DFT results

When Al(CH3)2Cl2* dissociation to Al(CH3)2Cl* + Cl* on the RhAl(110) surface exposing both Al and Rh is calculated with harmonic transition-state theory on RPBE//rev-vdW-DF2 (remark: no saddle was found on the path), the log₁₀ of the forward rate constant kf (s⁻¹) at 200 °C is 6.7, the log₁₀ of the forward rate constant kf (s⁻¹) at 300 °C is 7.7, the log₁₀ of the forward rate constant kf (s⁻¹) at 400 °C is 8.3 and the log10 of the site-normalized backward rate constant in s⁻¹ at unit coverages, 300 °C is 7.1. We ran r²SCAN+rVV10 on one Al atom on free-standing monolayer 1H-MoS2 with Re in place of one Mo (where it lands, in a periodic sheet of 81 atoms) and found that its highest occupied molecular orbital (HOMO) energy with respect to the vacuum on the atom's side of the sheet is -4.64 eV and its E_LUMO − E_vac (atom side) is -4.26 eV. When the acid dissociation [Si(OH)4] ⇌ [SiO(OH)3]⁻ + H⁺ in water is calculated with DLPNO-CCSD(T)/CBS//B3LYP-D4 plus ωB97M-V/SMD solvation with no outer waters and a literature proton hydration energy (remark: the same calculation in ωB97M-V/SMD missed its lab check; the method's mean absolute error on like measurements is 4.4 log units), the ionisation constant pKa at 25 °C is 14.3. When cadmium-doped zinc blende ZnO, 8.33 at.% on the cation sublattice (stress-free, one quasi-random Zn44Cd4O48 cell) is calculated with r²SCAN (remark: not checked against measurements), the E − Ewz is 18.0 meV per formula unit. When CO* on Al/Ir-terminated IrAl(110) (1.02 nm² cell) is calculated with r²SCAN+rVV10//rev-vdW-DF2 (remark: not checked against measurements), the average adsorption energy per adsorbate at a coverage of 1.0 nm⁻² (negative if bound) is -2.42 eV, the average adsorption energy per adsorbate at a coverage of 3.9 nm⁻² (negative if bound) is -2.35 eV, the average adsorption energy per adsorbate at a coverage of 5.9 nm⁻² (negative if bound) is -2.27 eV, the average adsorption energy per adsorbate at a coverage of 7.8 nm⁻² (negative if bound) is -2.12 eV, the average adsorption energy per adsorbate at a coverage of 9.8 nm⁻² (negative if bound) is -1.77 eV and the average adsorption energy per adsorbate at a coverage of 11.7 nm⁻² (negative if bound) is -1.54 eV. We ran r²SCAN on r²SCAN+rVV10 geometries on a Sn atom (bonded to 4 N, and to N of the surface) of intact adsorbed Sn(NMe2)4 on amorphous Si3N4 with 4.3 NH2 and 4.3 NH per nm² (coverage 0.86 per nm²) (remark: one small patch, and a learned potential made the glass; the surface is metastable, as it has a lower form; partly dissociated, with a bond stretched by over 18%; a bond of the surface opens) and found that its Bader charge on Sn in the ground state is 2.11 e. We ran ωB97M-V//ωB97X-D3(BJ) on gaseous TiCpF2 (name: (cyclopentadienyl)difluorotitanium) (remark: not checked against measurements; spin-contaminated) and found that its electron affinity at the fixed neutral geometry is 0.30 eV. When the reaction O-Zr(C5H5)(NMe2)2* + O3 → O-Zr(NMe2)2(C5H5O3)* (oxidant's insertion; following O-H* + ZrCp(NMe2)3 → O-Zr(C5H5)(NMe2)2* + HNMe2; the grafted Zr is bonded to one O of the surface) on α-cristobalite SiO2(101) with single silanols (one OH per surface Si) at 4.9 per nm² (1.63 nm² cell) is calculated with r²SCAN+rVV10 (remark: not checked against measurements; an electron probably moves on adsorption; the surface has already gained unpaired spins), the pre-reaction adsorption energy, negative when bound is -0.93 eV. We ran r²SCAN+rVV10 on the 180° domain wall on (100) in tetragonal Pb0.833Sr0.167TiO3 (one random arrangement of 180 sites) (remark: not checked against measurements) and found that its wall energy is 132 mJ/m² and its average Peierls-type barrier for one-step motion of a flat domain wall is 61 mJ/m². When the gas-phase dissociative electron attachment e⁻ + IrMeF → IrMe⁻ + F is calculated with r²SCAN-D4//ωB97X-D3(BJ) (remark: not checked against measurements; a ground state's spin is unsure), the thermochemical threshold at 0 K is 3.12 eV. We ran optB88-vdW//rev-vdW-DF2 on CHCHCH adsorbed on the Co/Si-terminated CoSi2(110) surface (remark: the same calculation in rev-vdW-DF2 missed its lab check) and found that its E_form using CH4 gas and H2 gas as references is 2.13 eV. We ran optB88-vdW//rev-vdW-DF2 on the NH2* → NH* + H* step on an Ir(211) surface pre-dosed with 9.1 NH per nm² (1.09 nm² cell) (remark: not checked against measurements; the layer rearranges into a higher form than its reference, and a lower one may exist) and found that its surface reaction energy ΔE, each adsorbate in its own cell is 0.68 eV. We ran r²SCAN + transition-state theory with a kT/h prefactor on regular O atom near the a-HfO2/a-InGa3Zn2O8 interface (2.5 Å into the amorphous InGa3Zn2O8 from interface 1, total charge +1, reaction: O-H → H on another O, sought towards the channel's middle) (remark: one path at one site in one model; not checked against measurements) and found that its log10 of the forward rate constant (s⁻¹) from the ZPE-corrected barrier at 125 °C is 10.2, its log10 of the forward rate constant (s⁻¹) from the ZPE-corrected barrier at 400 °C is 11.5, its base-10 logarithm of the reverse rate constant (s⁻¹) including zero-point energy at 125 °C is -3.0 and its base-10 logarithm of the reverse rate constant (s⁻¹) including zero-point energy at 400 °C is 3.7. We ran r²SCAN with HSE06 band edges on Al on the Ba site in rhombohedral barium titanium oxide (space group R3m, No. 160) (with the pure elements as reservoirs) (remark: not checked against measurements) and found that its formation energy for EF in the middle of the band gap is 2.06 eV and its thermodynamically stable charge state at EF = E_VBM + Eg/2 is 1 e. We ran HSE06 on r²SCAN geometries on an O atom (bonded to 4 Zn at 1.91 to 2.05 Å) in amorphous In-Zn mixed oxide with a molar In-to-Zn ratio of 1:5 (defect-free, quenched sample 2) (remark: such values missed their lab check; a learned potential made the glass; the sign means little, as η is near 1) and found that its ¹⁷O QCC (C_Q) is 2.04 MHz. When InP (F-43m) with Sn on 1.56% of the In sites (3.1×10²⁰ cm⁻³) (periodic array of neutral dopants, at the undoped r2SCAN+rVV10 lattice) is calculated with r²SCAN (remark: not checked against measurements), the shift of the Fermi level relative to the conduction band edge due to spin-orbit coupling (rigid-band undoped host, same electron count) is -0.002 eV.